Q: What does DFT (r2SCAN) give for Hg2 Pb1 Se1 Te2 in P3m1?
A: The ΔEf is -0.21 eV per atom.

Task: estimate the TASK result for Co1 Fe1 Ga1 in P3m1.
Answer: net magnetic moment μ 1.23 Bohr magnetons per atom

Task: estimate the r2SCAN+rVV10 result for Ti2CoNi2Si4 in P-3m1.
Answer: ΔEf -0.55 eV per atom

Q: What does hybrid DFT (HSE06) give for Fe2 Mn1 Zn1 in P4/mmm?
A: The highest spin moment of any atom is 4.100 μB.